Computed values

| Compound | Symmetry | Functional | Enthalpy of formation [eV per atom] |
|---|---|---|---|
| rhombohedral IrNd₆O₁₂ | R3̄, rhombohedral | DFT (r2SCAN) | -3.07 |